Calculated properties

Formula, Space group, Method, ΔE_mix vs. P3̄m1 RbKCd₂P₂ and P3̄m1 RbKCd₂As₂ [meV per atom]
Rb3K3Cd6As5P, P31m, hybrid DFT (HSE06), 0.864